We ran GGA-PBEsol on molybdenum dinitride (MoN<sub>2</sub>) (space group P6<sub>3</sub>/mmc, No. 194) (+2.4% strain applied along the [11-20] axis) and found that its computed minimum direct band gap is 1.212 eV.